We ran SOGGA on Ga7AlN5As3 (space group P3m1) (-4.5% biaxial strain in the (0001) plane) and found that its mean atomic volume is 13.9 Å^3/atom.
When Zr2Co2Cu (space group #71) is calculated with PBEsol, the formation energy per atom is -0.30 eV/atom.
We ran PET-OMAD-S+D3(BJ) (machine-learned potential) on Ag2HfCl6 (space group #162) and found that its formation energy per atom is -1.26 eV/atom.
We ran PBEsol on CsYIn2I6 (space group #146) and found that its bulk elastic modulus is 11 GPa.
We ran r²SCAN+D3(BJ)-ATM+SOC on Sc2CSe (space group #194) and found that its DOS within ~0.2 eV of EF is 0.061 states/eV per atom.
When YIr3B2 (space group #191) is calculated with PBEsol, the phonon-limited in-plane resistivity ρab at 300 K is 78.51 micro-ohm cm, the ρph(300 K) along c is 22.77 micro-ohm cm, the EPC constant λ is 0.866 and the electron MFP at 300 K is 4.504 nm.
When Zr6Ga2Al (space group #189) is calculated with HSE06, the DOS within ~0.2 eV of EF is 0.796 states/eV per atom.
When TaNb2AsSb2 (space group Imm2) is calculated with PBEsol, the bulk elastic modulus is 152 GPa.
When Ag3VTe4 (space group #215) is calculated with PET-OMat-S (machine-learned potential), the polycrystalline longitudinal sound velocity is 2.569 km/s, the polycrystalline transverse sound velocity is 1.551 km/s and the elastic-constant Debye temperature TD is 156.8 K.
When Ba3Zn2Sb4 (space group C2/m) is calculated with PBEsol (remark: without LO-TO splitting), the top zone-centre optical mode is 176 cm^-1.
When La2Pt2SbAs (space group #12) is calculated with HSE06, the DOS within ~0.4 eV of EF is 0.282 states/eV per atom.
We ran TASK on BaHfAs2O8 (space group C2/m) (remark: doubtful) and found that its hole eff. mass (directional harmonic avg.) is 3.820 m0.